Ge4 Se1 Te3, 2D sheet / PBE / mixing energy relative to isostructural GeSe and GeTe sheets 5.923 meV/atom